First-principles data

[r²SCAN] Ti2WAl2 (space group C2/m), at 15 GPa: electronic density of states near the Fermi level (within about 0.2 eV) = 0.613 states/eV per atom
[LDA] orthorhombic Cu2MnB4 (space group Immm): electronic density of states near the Fermi level (within about 0.2 eV) = 0.456 states/eV per atom, spin polarization near the Fermi level = -15.44 %, largest local spin magnetic moment μ_spin = 1.465 μ_B, spin-orbit-induced magnetic anisotropy energy (positive for an easy axis) = 0.017 meV per atom, magneto-crystalline anisotropy energy (MAE) per volume (positive values favour an easy axis) = 0.344 MJ/m³, orbital contribution to the magnetic moment of the most magnetic element = -0.019 μ_B
[GGA-PBEsol] tetragonal AgAu8 (space group I4/mmm): electronic density of states near the Fermi level (within about 0.2 eV) = 0.269 states/eV per atom
[r²SCAN] RhCo4Ga5 (space group P4/mmm), -0.5% uniaxial strain along [001]: electronic density of states near the Fermi level (within about 0.2 eV) = 0.391 states/eV per atom, spin polarization near the Fermi level = 34.43 %, largest local spin magnetic moment μ_spin = 0.608 μ_B
[SOGGA11] Cr2TiTe2Se2 (space group Cm), -1% uniaxial strain along [100]: electronic density of states near the Fermi level (within about 0.2 eV) = 0.617 states/eV per atom, spin polarization near the Fermi level = 40.71 %, largest local spin magnetic moment μ_spin = 3.087 μ_B
[PBEsol+SOC] tetragonal Ni2PtFe (space group P4/mmm): electronic density of states near the Fermi level (within about 0.2 eV) = 0.914 states/eV per atom, largest local spin magnetic moment μ_spin = 2.954 μ_B, maximum absolute local orbital moment = 0.075 μ_B
[rSCAN] orthorhombic ScBN2 (space group Aem2): electronic density of states near the Fermi level (within about 0.2 eV) = 0.030 states/eV per atom
[GGA-PBEsol] Pt2NiAg3 (space group C2/m), on the lattice of Pt2NiCu3: electronic density of states near the Fermi level (within about 0.2 eV) = 0.524 states/eV per atom, Hill shear modulus = 117.8 GPa, Hill Young's modulus E_H = 324.0 GPa, ν_VRH = 0.375, polycrystalline P-wave velocity = 5.884 km/s, transverse elastic wave velocity in the polycrystal = 2.628 km/s
[r²SCAN] CaLa2Ni4Ga2 (space group C2/m), +1.5% shear strain between [001] and [010]: electronic density of states near the Fermi level (within about 0.2 eV) = 0.595 states/eV per atom, E_strained − E_unstrained = 0.540 meV per atom, shear stress τ = 0.591 GPa
[HSE] orthorhombic Fe4Sr2GeP3 (space group Amm2): electronic density of states near the Fermi level (within about 0.2 eV) = 0.311 states/eV per atom
[GGA-PBEsol] Ta5W3 (space group P4/mmm), -1.6% uniaxial strain along [001]: electronic density of states near the Fermi level (within about 0.2 eV) = 0.875 states/eV per atom, E_strained − E_unstrained = 2.920 meV per atom, uniaxial stress σ (positive in tension) = -3.546 GPa
[EV93] trigonal Al3Pt2 (space group P-3m1), +1% uniaxial strain along [11-20]: electronic density of states near the Fermi level (within about 0.2 eV) = 0.175 states/eV per atom